Simulation summary

Calculations on Bi5Mn7O18 [P-1] with DFT-r2SCAN yield a net spin moment of 0.0 μB per atom.
With r2SCAN+rVV10, we obtain for Ni3GaP3 [I4/mmm] a net spin moment of 0.0 μB per atom.
Calculations on AgPdNbO<sub>4</sub> (silver palladium niobium oxide) [P2<sub>1</sub>/m, #11] with DFT-r2SCAN yield a net spin moment of 0.0 μB per atom.
With r2SCAN+U, we obtain for AlRhO<sub>3</sub> (aluminum rhodium oxide) [C2/m, #12] a net spin moment of 0.0 μB per atom.
Calculations on Cu2HfO4 [Imma] with DFT-r2SCAN yield a net spin moment of 0.3 μB per atom.
With r2SCAN+rVV10, we obtain for cadmium germanium nitride (CdGeN<sub>2</sub>) [P4<sub>1</sub>2<sub>1</sub>2, #92] a net spin moment of 0.0 μB per atom.
With DFT-r2SCAN, we obtain for hydrogen silsesquioxane (H<sub>2</sub>Si<sub>2</sub>O<sub>3</sub>) [P321, #150] a net spin moment of 0.0 μB per atom.
Calculations on SrScO (strontium scandium oxide) [Cmcm, #63] with DFT-r2SCAN (remark: the magnetic order is undecided) yield a net spin moment of 0.0 μB per atom.
With DFT-HSE06, we obtain for LaMnF6 [C2/c] (remark: the magnetic order is undecided) a net spin moment of 0.5 μB per atom.
With r2SCAN+rVV10, we obtain for NbPdS<sub>3</sub> (niobium palladium sulfide) [Pmma, #51] (remark: the magnetic order is undecided) a net spin moment of 0.0 μB per atom.
With r2SCAN+rVV10, we obtain for AsF<sub>3</sub>MnPt<sub>2</sub> [P-1, #2] (remark: the magnetic order is undecided) a net spin moment of 0.6 μB per atom.
Calculations on La<sub>3</sub>Mg<sub>3</sub>PtGe<sub>2</sub> (lanthanum magnesium platinum germanide) [P-62m, #189] with DFT-r2SCAN yield a net spin moment of 0.0 μB per atom.
With DFT-r2SCAN, we obtain for WMn<sub>2</sub>B<sub>4</sub> (tungsten manganese boride) [Immm, #71] a net spin moment of 0.6 μB per atom.
With DFT-r2SCAN, we obtain for AsBrMg<sub>2</sub> [I-42d, #122] a net spin moment of 0.0 μB per atom.
Calculations on ZrNbMn3Ga [P-3m1] with DFT-r2SCAN yield a net spin moment of 0.0 μB per atom.
With DFT-HSE06, we obtain for CeReCl7 [P42/mmc] a net spin moment of 0.0 μB per atom.
With DFT-r2SCAN, we obtain for Au2RuMoO6 [Cmmm, #65] a net spin moment of 0.0 μB per atom.
Calculations on B2 ScCu [Pm-3m] with DFT-r2SCAN yield a net spin moment of 0.0 μB per atom.
With r2SCAN+U, we obtain for B<sub>2</sub>NiO<sub>6</sub>Si [R-3, #148] (remark: the magnetic order is undecided) a net spin moment of 0.2 μB per atom.
With r2SCAN+rVV10, we obtain for Ni<sub>2</sub>PSb [P2<sub>1</sub>2<sub>1</sub>2<sub>1</sub>, #19] a net spin moment of 0.0 μB per atom.
Calculations on BaB<sub>8</sub> (barium boride) [P4/mmm, #123] with DFT-r2SCAN yield a net spin moment of 0.0 μB per atom.
With r2SCAN+rVV10, we obtain for Cl<sub>4</sub>Rb<sub>2</sub>S [I4/mmm, #139] a net spin moment of 0.0 μB per atom.
With DFT-r2SCAN, we obtain for LiTi<sub>2</sub>VN<sub>4</sub> (lithium titanium vanadium nitride) [I-4m2, #119] a net spin moment of 0.0 μB per atom.
With DFT-r2SCAN, we obtain for VPt<sub>2</sub>Al<sub>3</sub> intermetallic [R-3m, #166] (remark: the magnetic order is undecided) a net spin moment of 0.2 μB per atom.
With r2SCAN+rVV10, we obtain for InThMo2N5 [P21/m] a net spin moment of 0.0 μB per atom.
Calculations on CuHg<sub>3</sub>AlO<sub>5</sub> (copper mercury aluminum oxide) [P-3m1, #164] with r2SCAN+rVV10 (remark: the magnetic order is undecided) yield a net spin moment of 0.1 μB per atom.
Calculations on CaSc2Ni [P4/nmm] with DFT-r2SCAN (remark: the magnetic order is undecided) yield a net spin moment of 0.0 μB per atom.
With DFT-r2SCAN, we obtain for MnFePd<sub>2</sub> intermetallic [P4/mmm, #123] a net spin moment of 0.0 μB per atom.
With DFT-r2SCAN, we obtain for La<sub>3</sub>NiO<sub>4</sub> (lanthanum nickel oxide) [P3m1, #156] (remark: the magnetic order is undecided) a net spin moment of 0.0 μB per atom.
Calculations on Co3Ni4 [I4/mmm] with DFT-r2SCAN yield a net spin moment of 1.2 μB per atom.
Calculations on TiMn<sub>2</sub>GaC<sub>2</sub> (titanium manganese gallium carbide) [P6<sub>3</sub>/mmc, #194] with DFT-PBEsol yield a net spin moment of 0.0 μB per atom.
With r2SCAN+rVV10, we obtain for O<sub>5</sub>SbW [Pc, #7] a net spin moment of 0.0 μB per atom.